Computed values

## Pb2 S1 Sn1 Te2 in P3m1, no. 156
PET-OMat-S (machine-learned potential) results
min. optical phonon freq. at Γ (imag. as negative): 14.64 cm-1

## Au$_{2}$Pt intermetallic in Immm, no. 71
HISS results
min. optical phonon freq. at Γ (imag. as negative): 84.34 cm-1